First-principles data

At the DFT (LDA) level, Ag<sub>3</sub>PO<sub>4</sub> (C2/c, No. 15) (biaxially strained by +2% in the (010) plane) shows a hole effective mass m<sub>h</sub>* harmonically averaged over directions of 1.534 m0. At the DFT-PBE level, ordered Ba<sub>0.5</sub>Sr<sub>0.5</sub>HfO<sub>3</sub> (P4/mmm, No. 123) shows an electron effective mass m* of 0.49 m0. According to DFT-PBEsol, MoTa (R-3m, No. 166) (at p = 6 GPa) has a volume per atom of 16.4 A^3/atom. At the DFT (LDA) level, BiCuNF (R3m, No. 160) shows a heat of formation of -0.22 eV/atom.